We ran DFT-PBEsol on a 2D sheet of MoSSe (remark: doubtful) and found that its EA is 4.37 eV.

We ran DFT-r2SCAN on PbPd₂O₃ (space group Cmmm) and found that its density of states within about 0.2 eV of the Fermi energy is 0.535 states/eV per atom.

We ran DFT-r2SCAN on KInHf2O6 (space group P4/mmm) (at 5 GPa) and found that its length of lattice vector a is 4.025 Å, its c lattice constant is 8.032 Å, its density ρ is 7.744 g/cc and its average nearest-neighbor distance ⟨dNN⟩ is 2.159 Å.

We ran SevenNet-l3i5 (machine-learned potential) on Nb₃Si (space group Pm3̄m) and found that its enthalpy of formation is -0.23 eV per atom.